Computed values

Compound & Space group & Functional & Result \\
\hline
Pd4Ni4SnGe3 & Fmm2 & r2SCAN & average distance from Ge to its 9 nearest neighbors 2.522 angstrom \\
PdPtNi2SiGe & P21/m & r2SCAN & average distance from Ge to its 9 nearest neighbors 2.526 angstrom; average distance from Si to its 9 nearest neighbors 2.431 angstrom \\
Sr2Ca6SiGe3 & Pm & HSE06 & average distance from Ge to its 9 nearest neighbors 3.267 angstrom; average distance from Si to its 9 nearest neighbors 3.250 angstrom \\